DFT results

According to r2SCAN+D3(BJ), ordered SnPtS2Te1.5Se0.5 [Cm] has an average volume per atom of 25.1 Å3/atom.